Simulation summary

rev-vdW-DF2 gives Co(acac)2 adsorbed on Si-terminated CoSi2(111) precovered with 6.1 Co per nm² (1.49 nm² cell, acac: acetylacetonate) a maximum C-O bond length within the adsorbate of 1.38 Å. rev-vdW-DF2 predicts that Co(CO)2_ad on the CoAl(110) facet terminated by both Al and Co and already bearing CO at a surface density of 6.6 nm⁻² (simulation cell of 0.91 nm² in the surface plane) (remark: the program warned about an electronic state; the layer rearranges into a higher form than its reference, and a lower one may exist) has a maximum C-O bond length within the adsorbate of 1.25 Å.